Calculated properties

crystal  symmetry  system  theory  remark  result
NiRbSbF₆  P3, trigonal  -  hybrid DFT (HSE06)  -  net magnetization 0.22 μB/atom
Ag2TlPO4  I-42m  -  HSEsol  -  CBM effective mass 0.51 m0
PbCd₃STe₃  P3m1, trigonal  -  hybrid DFT (HSE06)  -  CBM effective mass 0.29 m0
Ca4AsPO  I4mm  -  AM05  -  harmonic average of the effective mass of holes over crystal directions 0.376 m0
Pb4Se5S3  Cm  -  DFT (LDA)  -  V/N 25.7 Å³/atom
Pb₂CaF₆  Immm, orthorhombic  -  SevenNet-0 (machine-learned potential)  without LO-TO splitting  top zone-centre optical mode 315 cm^-1
V₂SiMoC₄  P3m1, trigonal  -0.5% (0001) biaxial strain  DFT (PBEsol)  -  lowest zone-center optical phonon frequency (negative if imaginary) 77.57 cm^-1
Zn₂AuYGe  I4mm, tetragonal  -  vdW-DF-C09  -  V/N 18.4 Å³/atom
AuCa₂As  R3m, rhombohedral  -  MACE-MPA-0 (machine-learned potential)  -  lowest zone-center optical phonon frequency (negative if imaginary) 53.99 cm^-1
Hf3ZrS8  P-3m1  -  rev-vdW-DF2  -  calculated minimum direct band gap 1.083 eV
Al₄CdP₄Se  R3m, rhombohedral  -  HSE12  -  calculated minimum direct band gap 3.421 eV
GaInRbCsO₄  I-4, tetragonal  at p = 6 GPa  DFT (r2SCAN)  -  volumetric strain -8.981 %
Zn8SeTe7  P3m1  -  DFT (r2SCAN)  without LO-TO splitting  top zone-centre optical mode 223 cm^-1
Sr2CdSb2  Cmc21  -  DD-r2SCANH+SOC  -  calculated minimum direct band gap 1.303 eV
AgScBaSe₃  Cmcm, orthorhombic  -  DFT (r2SCAN)  -  V/N 25.6 Å³/atom
CuYS₂  P3m1, trigonal  keeping the YCuSe₂ lattice  hybrid DFT (HSE06)  -  calculated band gap 2.80 eV